First-principles data

Q: What does r²SCAN give for Na2LaReN4 (I-4)?
A: The m_e* is 0.89 m_0.

Task: estimate the r²SCAN result for In₂Al₆Sb₅As₃ (No. 156) ((0001) biaxial strain, ε = -1%).
Answer: cell length a 4.254 Å, length of lattice vector c 28.48 Å, mass density 4.557 g cm⁻³, mean nearest-neighbour distance 2.585 Å, minimum first-shell distance around As 2.459 Å and maximum distance from As to its first-shell neighbors 2.659 Å

Q: What does HSE06 give for Ba₃SnO₅ (No. 215) (fixed Ba₃GeO₅ cell)?
A: The K_0 is 98 GPa.

Q: What does GGA-PBEsol give for Fe₄CoNi₂ (No. 42) ((001) biaxial strain, ε = +1%)?
A: The cell volume per atom is 11.0 Å³/atom.